Computed values

- monoclinic FeNb2O6 (iron(II) niobate) in C2/m: DFT-PBEsol G_Hill 47.78 GPa, polycrystalline Young's modulus (Hill) 125.7 GPa, maximum spin magnetic moment on a single atom 3.333 μB, ν_VRH 0.316, polycrystalline longitudinal sound velocity 5.872 km s⁻¹, S-wave velocity of the polycrystalline material 3.048 km s⁻¹ [measured: FeNb2O6 (Pbcn): ordered moment 3.87 μB (for Fe, 4.2 K)]
- Ba2CdB2O6, (100)-oriented film, roughly 8 Å in thickness, outermost Ba sites occupied by Sr: PBEsol+SOC electron affinity (EA) 2.14 eV
- CuAl2-type Ta2Ni in I4/mcm, (100) surface, 12.3 Å film: mBEEF electronic density of states near the Fermi level (within about 0.2 eV) 1.037 states/eV per atom
- rhombohedral LaYSbTe in R3m, neutral Te vacancy defect (VTe), calculated in a cell of 28 atoms: DFT-PBEsol electronic density of states near the Fermi level (within about 0.4 eV) 0.482 states/eV per atom
- hexagonal MnAuCu6 in P-6m2, neutral Mn on the Cu site (MnCu) (site 1 of 2), calculated in a cell of 24 atoms: r2SCAN+rVV10 (remark: not the ground state) electronic density of states near the Fermi level (within about 0.4 eV) 0.378 states/eV per atom, spin polarisation of the electronic states near the Fermi level -17.03 %, cell spin magnetic moment 17.23 μB, maximum spin magnetic moment on a single atom 4.101 μB
- monoclinic Mg15Rh3CuHg2 in C2/m: DFT (LDA) electronic density of states near the Fermi level (within about 0.4 eV) 0.426 states/eV per atom
- karelianite (vanadium sesquioxide), Sb replacing vanadium (Sb(V)), 1/16 substitution: r2SCAN+rVV10 (remark: doubtful: it includes the strain energy of another functional's geometry) substitutional energy 4.94 eV
- monoclinic BaCuSn (110) surface in C2/m, 8.3 Å slab: DFT-r2SCAN (remark: doubtful: this method may have relaxed the cell to another structure than the given one) E_vac − E_F 2.17 eV
- orthorhombic Nb6Mo5Co (001) surface in Immm, 6.7 Å slab: DFT-PBEsol magnetic moment 0.13 μ_B/atom
- orthorhombic TaCo (110) surface in Cmcm, 12.7 Å slab: WC electronic density of states near the Fermi level (within about 0.2 eV) 1.090 states/eV per atom
- hexagonal V2CS in P63/mmc, Zr replacing vanadium (Zr(V)), 1/16 substitution: DFT-r2SCAN (remark: doubtful: it includes the strain energy of another functional's geometry) substitutional energy -0.72 eV
- rhombohedral BaAgZn2 (11-20) surface in R-3m, 6.7 Å slab: HISS+SOC electronic density of states near the Fermi level (within about 0.2 eV) 0.521 states/eV per atom
- hexagonal hafnium diboride, Li replacing Hf (LiHf), 1/8 substitution: DFT-PBEsol electronic density of states near the Fermi level (within about 0.4 eV) 0.139 states/eV per atom
- layered LiCrO2 in R-3m, P substituting for O, 1 in 14: mBJ (remark: not the ground state) calculated largest energy gap near the Fermi level 1.446 eV, calculated E_gap (HOMO-LUMO) 0.000 eV
- delafossite silver indium oxide in R-3m: PBE0 calculated largest energy gap near the Fermi level 2.338 eV, calculated E_gap (HOMO-LUMO) 2.338 eV [measured: band gap 1.9 eV (α, delafossite)]
- orthorhombic Cd3S2Te (100) surface in Imm2, 4.3 Å slab: HISS+SOC calculated energy gap 3.31 eV
- trigonal PdAl6Ge2 in P31m, neutral H at an interstitial site (H(i)), calculated in a cell of 27 atoms: DFT-PBEsol electronic density of states near the Fermi level (within about 0.4 eV) 0.296 states/eV per atom
- tetragonal Mo4Cr3 in I4/mmm, W replacing Cr (WCr) (8-fold site), 1/15 substitution: DFT-r2SCAN substitutional energy -0.20 eV
- CdHgZn3Te5 in R3m, (11-20) surface, 6.6 Å film: HISS electron affinity (EA) 3.46 eV
- monoclinic PdGeSe3 in C2/m, Si replacing Ge (SiGe), 1/6 substitution: DFT (LDA) calculated largest energy gap near the Fermi level 0.623 eV, calculated E_gap (HOMO-LUMO) 0.623 eV
- Ca3Ga5 in P21/m, neutral H interstitial, 32-atom cell: r2SCAN-L electronic density of states near the Fermi level (within about 0.4 eV) 0.314 states/eV per atom
- Bi2O2ClBr, two-dimensional crystal, biaxially strained in-plane by -2%: DFT-PBEsol (remark: doubtful) E_vac − E_VBM 7.12 eV
- Zr6C2N3O in C2/m: DFT-PBEsol enthalpy of formation -1.79 eV per atom
- triclinic NaScAsPO7 in P1: DFT-HSE06 average volume per atom 12.5 A^3/atom
- orthorhombic TaV2Si6 in C222, neutral Ta vacancy defect (Va(Ta)), calculated in a cell of 36 atoms: MVS electronic density of states near the Fermi level (within about 0.4 eV) 0.348 states/eV per atom
- tetragonal ZrTiPd in P4/mmm: DFT-HSE06 electronic density of states near the Fermi level (within about 0.4 eV) 0.542 states/eV per atom
- tetragonal HfNbAg (100) surface in P4/nmm, 8.5 Å slab: DFT-HSE06 electronic density of states near the Fermi level (within about 0.2 eV) 0.636 states/eV per atom
- orthorhombic Ti2Au2Al3Ga in Fmmm: DFT-PBEsol calculated energy gap 0.00 eV
- BeSiAs2 in Pmn21: DFT-r2SCAN conduction-band effective mass 0.33 mₑ
- monoclinic Ta3RhCo8 in P2/m, Nb replacing Ta (NbTa) (next to 10 Co and 2 Rh), 1/6 substitution: DFT-HSE06 electronic density of states near the Fermi level (within about 0.4 eV) 0.384 states/eV per atom
- monoclinic Cd2SnSi2O8 in C2/m, neutral O interstitial (O(i)), 26 atoms per supercell, pure elements as reference: DFT-r2SCAN energy of formation 1.24 eV
- NaMgSb in P4/nmm, (100) surface, 11.5 Å film: r2SCAN+D4 electron affinity (EA) 3.02 eV